GGA-PBEsol predicts that Mo on the Al site at the Σ5 (310)[001] symmetric tilt grain boundary of L1_2 Al₃Sc (0.95 solutes per nm² of boundary) (remark: not checked against measurements) has an energy of segregation from the same kind of site in bulk Al₃Sc to the most stable site (negative if bound) of -1.48 eV.